Task: estimate the DFT-HSE06 result for the (110) tetragonal CoSn4 surface (I41/acd, No. 142) (6.5 Å film).
Answer: DOS near E_F (about ±0.2 eV) 0.491 states/eV per atom

Task: estimate the DFT-PBEsol result for the (10-11) rhombohedral MgFe6Ge4 surface (R-3m, No. 166) (4.2 Å film).
Answer: DOS near E_F (about ±0.2 eV) 0.861 states/eV per atom, spin polarization P close to the Fermi level -33.52 % and largest on-site spin moment 2.114 Bohr magnetons

Q: What does DFT-r2SCAN give for the (010) surface of Sr2ZnAl3 (Cm) (11.7 Å film)?
A: The DOS near E_F (about ±0.2 eV) is 0.560 states/eV per atom.

Task: estimate the DFT-HSE06 result for the (010) orthorhombic Ti2VSi2Ge surface (Cmmm, No. 65) (8.6 Å film).
Answer: DOS near E_F (about ±0.2 eV) 0.388 states/eV per atom